- C6H10Cl4N4Pt in P-1, no. 2, under 1.5 GPa: HISS computed bandgap energy 4.7 eV